Task: estimate the r2SCAN result for CuS2 (Pnma).
Answer: formation energy -0.11 eV per atom

Task: estimate the r2SCANh result for radium cadmium tungsten oxide (Ra2CdWO6) (Fm-3m, no. 225).
Answer: formation energy -2.57 eV per atom

Q: What does r2SCAN give for Rb5K5Cd3O8 (Cm)?
A: The formation energy is -1.20 eV per atom.

Task: estimate the r2SCAN result for zirconium(IV) carbide (P63/mmc, no. 194).
Answer: formation energy -0.70 eV per atom
When ZrC (fcc metal sublattice, Fm-3m) is measured, the formation enthalpy is -197 kJ/mol (298 K).

Task: estimate the HSEsol result for Na2ZnSiS4 (Pna21, no. 33).
Answer: formation energy -1.08 eV per atom

Q: What does r2SCAN give for TaRhSn (P-62m)?
A: The formation energy is -0.23 eV per atom.

Task: estimate the r2SCAN result for zirconium nickel telluride (ZrNi4Te) (F-43m, no. 216).
Answer: formation energy -0.19 eV per atom

Q: What does r2SCANh give for rubidium lithium titanium sulfide (RbLi3TiS4) (P2, no. 3)?
A: The formation energy is -1.56 eV per atom.

Q: What does r2SCAN+U+rVV10 give for silver cobalt iodide (Ag2CoI4) (I-42m, no. 121)?
A: The formation energy is -0.26 eV per atom.

Q: What does r2SCAN+U give for cesium iron oxide (CsFeO3) (P63/mmc, no. 194)?
A: The formation energy is -1.35 eV per atom.

Task: estimate the r2SCAN+rVV10 result for HgPdF6 (R-3).
Answer: formation energy -1.56 eV per atom

Q: What does r2SCAN+rVV10 give for CsAuUSe3 (Cmcm)?
A: The formation energy is -1.26 eV per atom.